Calculated properties

With r2SCAN+rVV10 shifted to the HSE06 gap, we obtain for rock salt barium selenide a direct-transition absorption onset at α = 10 × 10⁴ cm⁻¹ of 3.29 eV, a direct absorption coefficient at 589 nm of 0.00 per μm and an ideal solar cell efficiency for a 0.5 μm thick absorber with direct absorption only of 3.7 %.